Compound  Space group  Method  Absorption cross section per particle volume (C$_{abs}$/V) for a small sphere immersed in water, 400 to 700 nm [μm²/μm³]  Absorption cross section per particle volume (C$_{abs}$/V) for a small sphere immersed in water, 700 to 1350 nm [μm²/μm³]
orthorhombic Tl$_{4}$TeSe$_{2}$  Cmcm  r2SCAN+rVV10  12  5.3
tetragonal Zr$_{2}$Cd  I4/mmm  r²SCAN  15  4.9
rhombohedral In$_{3}$Se$_{4}$  R$\bar{3}$m  r2SCAN+rVV10  7.9  12
tetragonal YIr$_{3}$P  I4mm  r²SCAN  14  3.6
HfTaNb2C4  P2/m  r²SCAN  20  7.3
monoclinic Rh$_{3}$PtB$_{2}$  Pm  r²SCAN  18  4.5
monoclinic La$_{3}$Mg$_{7}$Pt$_{4}$  C2/m  r²SCAN  24  4.9
hexagonal Mg$_{3}$Bi  P6$_{3}$/mmc  r²SCAN  11  2.7